indium dopant replacing silicon at site 8 of atomic plane 4 (coordinated by 4 Si) at the interface between silicon and amorphous Ti₀.₅₀Si₀.₅₀, wide sample 9 | r2SCAN (VASP, relaxed, force limit: 0.01, spin orbit: False) | segregation energy relative to the bulk -0.659 eV | electron barrier height shift 0.327 eV | volume expansion caused by the dopant 8.56 Å^3
C for Ge in the film (site 17, with 5 Ti, 1 Ge and 3 Si as neighbours) at a contact of amorphous Ti0.50(Si,Ge)0.50 on Si0.5Ge0.5, wide sample 3 | r2SCAN (VASP, relaxed) | segregation energy relative to the bulk -1.69 eV | electron barrier height shift -0.014 eV | volume expansion caused by the dopant -12.7 Å^3
amorphous Ti₀.₅₀(Si,Ge)0.50 contact to Si₀.₅Ge₀.₅ with Se substituted for Si at film site 37 (coordinated to 6 Ti and 1 Si, wide sample 9) | r2SCAN (VASP, relaxed) | segregation energy relative to the bulk -2.78 eV | electron barrier height shift -0.000283 eV | volume expansion caused by the dopant 4.99 Å^3
Si₀.₅Ge₀.₅/amorphous Ni₀.₅₀(Si,Ge)0.50 interface (sample 1) with Ga in place of Si at site 1 of layer 3 (neighboring atoms: 2 Ge and 2 Si) | r2SCAN (VASP, relaxed) | segregation energy relative to the bulk -0.201 eV | electron barrier height shift 0.438 eV | volume expansion caused by the dopant 0.723 Å^3